First-principles data

At the DD-PBE0 level, N_O in amorphous In-Zn oxide (In:Zn = 1:1) (where the host O atom was bonded to Zn at 1.93, 1.95 and 2.18 Å and to In at 2.05 Å) (remark: a learned potential made the glass; not checked against measurements, and a related check on crystals missed; one site in one model) shows an energy change on filling the oxygen vacancy from ½N2 (charge 0 before and -1 after, Fermi level at the conduction band edge, negative if favourable) of 1.18 eV and an energy change on filling the oxygen vacancy from ½N2 (charge +2 before and -1 after, Fermi level at the conduction band edge, negative if favourable) of 1.01 eV.